Calculated properties

* clean stepped Si(001)-2×1 with rebonded SB steps, reaction SiH3CH3(g) → SiH2CH3* + H* (dissociative adsorption) at two neighbouring rebonded atoms at a step's foot (bare Si and bare Si), 4.73 nm² cell: rev-vdW-DF2//r2SCAN+rVV10 (remark: r2SCAN+rVV10 missed its lab check on barriers; a structure isn't fully relaxed; its electronic state is in doubt; the steps were kept buckled, though a level form with spins is lower in some methods) reverse activation energy 1.88 eV
* OH-covered SiO2 (0001) surface (α-quartz model) with 9.7 silanediol-type hydroxyls per nm², counted as OH, etch step (*O)2SiF2 + HCl(g) → (*O)SiClF2 + *OH (HCl breaking the Si-O back bond), 1.44 nm² cell: RPBE//r2SCAN+rVV10 (remark: r2SCAN+rVV10 missed its lab check on barriers; a higher saddle may lie on the way; the saddle covers only a later part of the step; the saddle covers only part of the step) reverse activation energy 0.49 eV